Simulation summary

Calculations on CaLaPuO$_6$ [P-31c] with r2SCAN meta-GGA yield an electron DOS mass m$_{de}$ of 33 m_0, a conduction band effective density of states N$_c$ at room temperature of 4.8e+21 cm^-3, a ΔE to next CB (same spin) of 0.02 eV, a m$_h$* of 3.0 m_0, a m$_h$* (DOS) of 3.5 m_0 and a N$_v$ at room temperature of 1.7e+20 cm^-3.

Calculations on cubic Ca2H6Mn [No. 225] with r2SCAN meta-GGA yield an electron DOS mass m$_{de}$ of 1.8 m_0, a conduction band effective density of states N$_c$ at room temperature of 6.3e+19 cm^-3, a ΔE to next CB (same spin) of 1.28 eV, a m$_h$* of 18 m_0, a m$_h$* (DOS) of 24 m_0 and a N$_v$ at room temperature of 2.9e+21 cm^-3.

With r²SCAN+rVV10, we obtain for Cs$_3$GeAsSe$_5$ [P2$_1$/c] an electron DOS mass m$_{de}$ of 2.0 m_0, a conduction band effective density of states N$_c$ at room temperature of 7e+19 cm^-3, an energy separation between the two lowest conduction bands of 0.00 eV, a m$_h$* of 9.7 m_0, a m$_h$* (DOS) of 8.9 m_0 and a N$_v$ at room temperature of 6.7e+20 cm^-3.

Calculations on C$_{18}$H$_{12}$Br$_2$O$_2$ [P2$_1$] with r²SCAN+rVV10 yield an electron DOS mass m$_{de}$ of 3.2 m_0, a conduction band effective density of states N$_c$ at room temperature of 1.5e+20 cm^-3, an energy separation between the two lowest conduction bands of 0.00 eV, a m$_h$* of 7.0 m_0, a m$_h$* (DOS) of 7.2 m_0 and a N$_v$ at room temperature of 4.8e+20 cm^-3.

Calculations on AlMoF$_6$ [Fm-3m] with r²SCAN+U yield an electron DOS mass m$_{de}$ of 1.6 m_0, a conduction band effective density of states N$_c$ at room temperature of 4.9e+19 cm^-3, a ΔE to next CB (same spin) of 0.28 eV, a m$_h$* of 3.8 m_0, a m$_h$* (DOS) of 5.7 m_0 and a N$_v$ at room temperature of 3.4e+20 cm^-3.

With r²SCAN+rVV10, we obtain for KAg$_2$Cl$_3$ [Cmcm] an electron DOS mass m$_{de}$ of 0.40 m_0, a conduction band effective density of states N$_c$ at room temperature of 6.4e+18 cm^-3, an energy separation between the two lowest conduction bands of 1.60 eV, a m$_h$* of 1.1 m_0, a m$_h$* (DOS) of 4.2 m_0 and a N$_v$ at room temperature of 2.2e+20 cm^-3.

Calculations on C$_{11}$H$_{20}$Cl$_3$NO$_3$ [P2$_1$] with r²SCAN+rVV10 yield an electron DOS mass m$_{de}$ of 17 m_0, a conduction band effective density of states N$_c$ at room temperature of 1.8e+21 cm^-3, an energy separation between the two lowest conduction bands of 0.00 eV, a m$_h$* of 7.9 m_0, a m$_h$* (DOS) of 13 m_0 and a N$_v$ at room temperature of 1.2e+21 cm^-3.

With r2SCAN meta-GGA, we obtain for Tl$_2$GeBr$_2$F$_2$ [I4/mmm] an electron DOS mass m$_{de}$ of 2.1 m_0, a conduction band effective density of states N$_c$ at room temperature of 7.6e+19 cm^-3, an energy separation between the two lowest conduction bands of 0.70 eV, a m$_h$* of 0.67 m_0, a m$_h$* (DOS) of 1.5 m_0 and a N$_v$ at room temperature of 4.4e+19 cm^-3.

With r2SCAN meta-GGA, we obtain for K$_2$Te$_2$O$_7$ [Imma] an electron DOS mass m$_{de}$ of 0.49 m_0, a conduction band effective density of states N$_c$ at room temperature of 8.7e+18 cm^-3, an energy separation between the two lowest conduction bands of 3.06 eV, a m$_h$* of 2.3 m_0, a m$_h$* (DOS) of 3.8 m_0 and a N$_v$ at room temperature of 1.9e+20 cm^-3.

With r²SCAN+U, we obtain for NiPa$_2$O$_6$ [Pnnm] an electron DOS mass m$_{de}$ of 24 m_0, a conduction band effective density of states N$_c$ at room temperature of 2.9e+21 cm^-3, a ΔE to next CB (same spin) of 0.00 eV, a m$_h$* of 11 m_0, a m$_h$* (DOS) of 13 m_0 and a N$_v$ at room temperature of 1.2e+21 cm^-3.

Calculations on KCaTaS$_4$ [P2$_1$/m] with r²SCAN+rVV10 yield an electron DOS mass m$_{de}$ of 1.8 m_0, a conduction band effective density of states N$_c$ at room temperature of 5.9e+19 cm^-3, an energy separation between the two lowest conduction bands of 0.26 eV, a m$_h$* of 1.4 m_0, a m$_h$* (DOS) of 3.1 m_0 and a N$_v$ at room temperature of 1.4e+20 cm^-3.

Calculations on Ga$_2$AlCrS$_6$ [C2/c] with r2SCAN meta-GGA yield an electron DOS mass m$_{de}$ of 4.3 m_0, a conduction band effective density of states N$_c$ at room temperature of 2.2e+20 cm^-3, a ΔE to next CB (same spin) of 0.00 eV, a m$_h$* of 1.3 m_0, a m$_h$* (DOS) of 3.1 m_0 and a N$_v$ at room temperature of 1.4e+20 cm^-3.

Calculations on Fr$_2$CeAgBr$_6$ [Fm-3m] with r²SCAN+U yield an electron DOS mass m$_{de}$ of 10 m_0, a conduction band effective density of states N$_c$ at room temperature of 8.5e+20 cm^-3, a ΔE to next CB (same spin) of 0.00 eV, a ΔE from CBM to opposite-spin CBM of 0.89 eV, a m$_h$* (DOS) of 22 m_0 and a N$_v$ at room temperature of 2.5e+21 cm^-3.

Calculations on Ba$_2$CaPuO$_6$ [C2/m] with r2SCAN meta-GGA yield an electron DOS mass m$_{de}$ of 18 m_0, a conduction band effective density of states N$_c$ at room temperature of 2e+21 cm^-3, a ΔE to next CB (same spin) of 0.00 eV, a m$_h$* of 5.7 m_0, a m$_h$* (DOS) of 5.9 m_0 and a N$_v$ at room temperature of 3.6e+20 cm^-3.

Calculations on CaNpZr$_2$O$_8$ [Cmmm] with r2SCAN meta-GGA yield an electron DOS mass m$_{de}$ of 12 m_0, a conduction band effective density of states N$_c$ at room temperature of 1.1e+21 cm^-3, a ΔE to next CB (same spin) of 0.00 eV, a m$_h$* (DOS) of 28 m_0, a N$_v$ at room temperature of 3.7e+21 cm^-3 and a valence-band separation E$_{v1}$ − E$_{v2}$ within the VBM spin channel of 0.29 eV.

Calculations on Cs$_2$NaInBr$_4$ [P2/m] with r²SCAN+rVV10 yield an electron DOS mass m$_{de}$ of 0.67 m_0, a conduction band effective density of states N$_c$ at room temperature of 1.4e+19 cm^-3, an energy separation between the two lowest conduction bands of 0.87 eV, a m$_h$* of 1.6 m_0, a m$_h$* (DOS) of 1.6 m_0 and a N$_v$ at room temperature of 5e+19 cm^-3.

With r²SCAN+U, we obtain for Rb$_3$V$_3$O$_8$ [P-3m1] an electron DOS mass m$_{de}$ of 16 m_0, a conduction band effective density of states N$_c$ at room temperature of 1.6e+21 cm^-3, a ΔE to next CB (same spin) of 0.57 eV, a m$_h$* of 5.1 m_0, a m$_h$* (DOS) of 9.4 m_0 and a N$_v$ at room temperature of 7.2e+20 cm^-3.

Calculations on SrAuF$_6$ [P-1] with r2SCAN meta-GGA yield an electron DOS mass m$_{de}$ of 21 m_0, a conduction band effective density of states N$_c$ at room temperature of 2.5e+21 cm^-3, a ΔE to next CB (same spin) of 0.13 eV, a m$_h$* of 12 m_0, a m$_h$* (DOS) of 17 m_0 and a N$_v$ at room temperature of 1.7e+21 cm^-3.

With r2SCAN meta-GGA, we obtain for La$_3$ScO$_6$ [R-3] an electron DOS mass m$_{de}$ of 0.80 m_0, a conduction band effective density of states N$_c$ at room temperature of 1.8e+19 cm^-3, an energy separation between the two lowest conduction bands of 0.10 eV, a m$_h$* of 5.8 m_0, a m$_h$* (DOS) of 12 m_0 and a N$_v$ at room temperature of 1e+21 cm^-3.

Calculations on RbNaGe$_2$As$_2$ [P3m1] with r²SCAN+rVV10 yield an electron DOS mass m$_{de}$ of 1.0 m_0, a conduction band effective density of states N$_c$ at room temperature of 2.6e+19 cm^-3, an energy separation between the two lowest conduction bands of 0.57 eV, a m$_h$* of 0.32 m_0, a m$_h$* (DOS) of 1.1 m_0 and a N$_v$ at room temperature of 3e+19 cm^-3.

With r²SCAN+rVV10, we obtain for C$_{18}$H$_{16}$BrNO$_2$ [P-1] an electron DOS mass m$_{de}$ of 6.1 m_0, a conduction band effective density of states N$_c$ at room temperature of 3.8e+20 cm^-3, an energy separation between the two lowest conduction bands of 0.00 eV, a m$_h$* of 20 m_0, a m$_h$* (DOS) of 11 m_0 and a N$_v$ at room temperature of 9.5e+20 cm^-3.

Calculations on Cu2FeF6 [P21/c] with r²SCAN+U yield an electron DOS mass m$_{de}$ of 14 m_0, a conduction band effective density of states N$_c$ at room temperature of 1.4e+21 cm^-3, a ΔE to next CB (same spin) of 0.00 eV, a m$_h$* of 11 m_0, a m$_h$* (DOS) of 9.4 m_0 and a N$_v$ at room temperature of 7.3e+20 cm^-3.

With r2SCAN meta-GGA, we obtain for CuPtRhS$_4$ [Imma] an electron DOS mass m$_{de}$ of 1.3 m_0, a conduction band effective density of states N$_c$ at room temperature of 3.5e+19 cm^-3, an energy separation between the two lowest conduction bands of 0.00 eV, a m$_h$* of 2.1 m_0, a m$_h$* (DOS) of 10 m_0 and a N$_v$ at room temperature of 8.2e+20 cm^-3.

With r²SCAN+rVV10, we obtain for orthorhombic Br5K2MgRb [No. 71] an electron DOS mass m$_{de}$ of 0.37 m_0, a conduction band effective density of states N$_c$ at room temperature of 5.6e+18 cm^-3, an energy separation between the two lowest conduction bands of 1.30 eV, a m$_h$* of 1.7 m_0, a m$_h$* (DOS) of 6.7 m_0 and a N$_v$ at room temperature of 4.3e+20 cm^-3.

With r2SCAN meta-GGA, we obtain for herderite (CaBe(PO$_4$)F) an electron DOS mass m$_{de}$ of 0.63 m_0, a conduction band effective density of states N$_c$ at room temperature of 1.2e+19 cm^-3, an energy separation between the two lowest conduction bands of 0.51 eV, a m$_h$* of 10 m_0, a m$_h$* (DOS) of 10 m_0 and a N$_v$ at room temperature of 8.2e+20 cm^-3.

With r2SCAN meta-GGA, we obtain for Nd$_3$FeGaSe$_7$ [P6$_3$] an electron DOS mass m$_{de}$ of 6.9 m_0, a conduction band effective density of states N$_c$ at room temperature of 4.6e+20 cm^-3, a ΔE to next CB (same spin) of 0.20 eV, a m$_h$* of 3.9 m_0, a m$_h$* (DOS) of 3.7 m_0 and a N$_v$ at room temperature of 1.8e+20 cm^-3.

Calculations on C$_{13}$H$_{11}$NOS [P2$_1$] with r²SCAN+rVV10 yield an electron DOS mass m$_{de}$ of 4.5 m_0, a conduction band effective density of states N$_c$ at room temperature of 2.4e+20 cm^-3, an energy separation between the two lowest conduction bands of 0.14 eV, a m$_h$* of 9.9 m_0, a m$_h$* (DOS) of 11 m_0 and a N$_v$ at room temperature of 9.1e+20 cm^-3.

Calculations on Rb$_2$Bi$_2$Ga$_2$O$_7$ [P-3m1] with r2SCAN meta-GGA yield an electron DOS mass m$_{de}$ of 1.3 m_0, a conduction band effective density of states N$_c$ at room temperature of 3.7e+19 cm^-3, an energy separation between the two lowest conduction bands of 0.98 eV, a m$_h$* of 16 m_0, a m$_h$* (DOS) of 16 m_0 and a N$_v$ at room temperature of 1.7e+21 cm^-3.

Calculations on K3Ir2O6 [R-3] with r2SCAN meta-GGA yield an electron DOS mass m$_{de}$ of 9.3 m_0, a conduction band effective density of states N$_c$ at room temperature of 7.1e+20 cm^-3, a ΔE to next CB (same spin) of 0.00 eV, a ΔE from CBM to opposite-spin CBM of 0.18 eV, a m$_h$* of 1.2 m_0 and a m$_h$* (DOS) of 7.2 m_0.

Calculations on Cs3RbAu2P2 [Pm] with r²SCAN+rVV10 yield an electron DOS mass m$_{de}$ of 0.39 m_0, a conduction band effective density of states N$_c$ at room temperature of 6.1e+18 cm^-3, an energy separation between the two lowest conduction bands of 0.73 eV, a m$_h$* of 1.3 m_0, a m$_h$* (DOS) of 1.3 m_0 and a N$_v$ at room temperature of 3.9e+19 cm^-3.

With r²SCAN+rVV10, we obtain for Li3CeCl7 [Cm] an electron DOS mass m$_{de}$ of 30 m_0, a conduction band effective density of states N$_c$ at room temperature of 4.1e+21 cm^-3, an energy separation between the two lowest conduction bands of 0.07 eV, a m$_h$* of 3.8 m_0, a m$_h$* (DOS) of 5.4 m_0 and a N$_v$ at room temperature of 3.2e+20 cm^-3.

With r²SCAN+U, we obtain for SrFeIrO5 [P-1] an electron DOS mass m$_{de}$ of 5.0 m_0, a conduction band effective density of states N$_c$ at room temperature of 2.8e+20 cm^-3, a ΔE to next CB (same spin) of 0.02 eV, a m$_h$* of 4.2 m_0, a m$_h$* (DOS) of 11 m_0 and a N$_v$ at room temperature of 9e+20 cm^-3.